First-principles data

r2SCAN meta-GGA run on Ca2PI (R-3m), Se incorporated on the I sublattice, 25% Se-doped finished: cell spin magnetic moment = 0.997 μ_B, max. atomic spin moment ms = 0.228 μ_B
DFT (PBE) run on InScN2 (R-3m), Ge incorporated on the N sublattice, +1.2% equibiaxial strain in (0001) ∥ cubic {111}, replacing 1 in every 14 (remark: doubtful: the moment doesn't fit the electron count, so bands are partly filled on this k-mesh) finished: cell spin magnetic moment = 0.880 μ_B, max. atomic spin moment ms = 0.290 μ_B
PBE+D3 run on zinc-blende ZnS (F-43m), N substituting for S, 25% N (remark: doubtful) finished: cell spin magnetic moment = 0.036 μ_B, max. atomic spin moment ms = 0.007 μ_B
vdW-DF-C09 run on cubic tungsten trioxide, neutral H interstitial, supercell size: 32 atoms finished: cell spin magnetic moment = 0.961 μ_B, max. atomic spin moment ms = 0.819 μ_B
WC run on zinc-blende indium arsenide (F-43m), neutral As vacancy defect, supercell size: 32 atoms (remark: doubtful) finished: cell spin magnetic moment = 0.000 μ_B, max. atomic spin moment ms = 0.000 μ_B
LAK run on MoCoSi (F-43m), Al substituting for Si, 25% Al finished: cell spin magnetic moment = 2.844 μ_B, max. atomic spin moment ms = 0.577 μ_B
r2SCAN meta-GGA run on natisite-type lithium titanium silicate, Bi incorporated on the Ti sublattice, site fraction 1/4 finished: cell spin magnetic moment = 1 μ_B, max. atomic spin moment ms = 0.219 μ_B
r2SCAN meta-GGA run on B3P2As (I-4m2), neutral B vacancy defect (next to 4 P), supercell size: 30 atoms (remark: doubtful: the moment doesn't fit the electron count, so bands are partly filled on this k-mesh) finished: cell spin magnetic moment = 1.519 μ_B, max. atomic spin moment ms = 0.141 μ_B
DFT (PBEsol) run on cubic SrTiO3 (Pm-3m), N substituting for O, 8.33% N finished: cell spin magnetic moment = 1 μ_B, max. atomic spin moment ms = 0.423 μ_B
DFT (PBEsol) run on In2Sc3N5 (R-3m), C incorporated on the N sublattice (site 1 of 3), 20% C-doped (remark: doubtful) finished: cell spin magnetic moment = 0.000 μ_B, max. atomic spin moment ms = 0.000 μ_B
optB88-vdW run on AlGaCu2O4 (P-3m1), Cd incorporated on the Cu sublattice, -3% (0001) epitaxial strain, dopant fraction 1/8 (remark: doubtful: the moment doesn't fit the electron count, so bands are partly filled on this k-mesh) finished: cell spin magnetic moment = 0.675 μ_B, max. atomic spin moment ms = 0.177 μ_B
revPBE run on GaAl5N6 (P31m), C incorporated on the N sublattice (site 3 of 3), 16.7% C-doped finished: cell spin magnetic moment = 1 μ_B, max. atomic spin moment ms = 0.510 μ_B
DFT (PBE) run on lithium arsenide (P6/mmm), neutral Li vacancy defect (2-fold site), supercell size: 32 atoms (remark: doubtful: the moment doesn't fit the electron count, so bands are partly filled on this k-mesh) finished: cell spin magnetic moment = 0.651 μ_B, max. atomic spin moment ms = 0.110 μ_B
DFT (PBE) run on cesium manganese iodide (P6_3/mmc), Sr incorporated on the Cs sublattice, site fraction 1/6 (remark: doubtful) finished: cell spin magnetic moment = 0.135 μ_B, max. atomic spin moment ms = 4.241 μ_B
LAK run on dolomite-type BaB2TiO6, Sb incorporated on the Ti sublattice, site fraction 1/4 finished: cell spin magnetic moment = 1 μ_B, max. atomic spin moment ms = 0.295 μ_B
mBJ run on Nb2YLaO8 (C2), P incorporated on the O sublattice (site 2 of 4), 12.5% P-doped finished: cell spin magnetic moment = 1 μ_B, max. atomic spin moment ms = 0.341 μ_B